[r2SCAN meta-GGA] hexagonal VSn (P6/mmm, No. 191), (101̄0) facet, thickness t = 12.5 Å: nearest-neighbor distance averaged over all atoms = 2.618 Å, slab thickness d between the centres of the outermost atoms = 11.00 Å, shortest interatomic distance d_min = 2.325 Å
[HSE06 hybrid DFT] orthorhombic SnO (P2₁2₁2₁, No. 19), (010) facet, thickness t = 13.6 Å: nearest-neighbor distance averaged over all atoms = 2.049 Å, slab thickness d between the centres of the outermost atoms = 12.87 Å, shortest interatomic distance d_min = 1.968 Å
[r2SCAN meta-GGA] cubic CaZn (Pm3̄m, No. 221), (110) facet, thickness t = 20.4 Å: nearest-neighbor distance averaged over all atoms = 3.093 Å, slab thickness d between the centres of the outermost atoms = 18.21 Å, shortest interatomic distance d_min = 3.006 Å
[DFT (PBEsol)] BaCa₂Mg, thin film exposing the (110) face, ~12 Å thick, indexed on the ordered crystal's axes, outermost Ca replaced by Li: nearest-neighbor distance averaged over all atoms = 3.288 Å, geometric thickness (center to center of the outermost atoms) = 9.154 Å, distance from a substituted site to the nearest host atom in the film = 2.924 Å
[DFT (PBEsol)] monoclinic IrIn (C2/m, No. 12), (100) facet, thickness t = 17.4 Å (remark: doubtful: the cells may differ in a second way, such as a distortion that only some of them made, so their differences needn't come from the stated change): nearest-neighbor distance averaged over all atoms = 2.651 Å, slab thickness d between the centres of the outermost atoms = 17.06 Å, shortest interatomic distance d_min = 2.491 Å
[DFT (PBEsol)] ScAu, thin film exposing the (110) face, thickness ~14 Å, Ti replacing the outermost Sc atoms: nearest-neighbor distance averaged over all atoms = 2.820 Å, geometric thickness (center to center of the outermost atoms) = 11.71 Å, distance from a substituted site to the nearest host atom in the film = 2.831 Å
[r2SCAN meta-GGA] tetragonal Ba₂TaO₄ (I4/mmm, No. 139), (001) facet, thickness t = 19.9 Å: nearest-neighbor distance averaged over all atoms = 2.226 Å, slab thickness d between the centres of the outermost atoms = 17.55 Å, shortest interatomic distance d_min = 1.953 Å
[r2SCAN meta-GGA] RuSn2 (I4/mcm), (100) surface, 9.5 Å film: nearest-neighbor distance averaged over all atoms = 2.670 Å, slab thickness d between the centres of the outermost atoms = 8.635 Å, shortest interatomic distance d_min = 2.621 Å